Simulation summary

According to PET-OMat-S (machine-learned potential), tetragonal Ba2CoAuN in P4/mmm, #123 (at 3 GPa) has an average volume per atom of 23.0 Å^3/atom.
According to PET-OMAD-S (machine-learned potential), cubic Hf3Au in Pm-3n, #223 has an average volume per atom of 19.8 Å^3/atom.